Simulation summary

crystal & symmetry & case & functional & result \\
\hline
GeSi2C2Sn & P3m1, no. 156 & - & rVV10 & DOS within ~0.4 eV of E_F 0.120 states/eV per atom \\
TaVO5 & P21/m & (010) surface, 9.3 Å film & vdW-DF2 & VBM depth below vacuum 6.56 eV \\